First-principles data

- SrAl4O7 (strontium aluminum oxide) [C2/c]: DFT (r2SCAN) ΔEf -3.33 eV/atom